Calculated properties

r2SCAN+D3(BJ) run on H3Se2 (P1) finished: formation energy = 0.00 eV per atom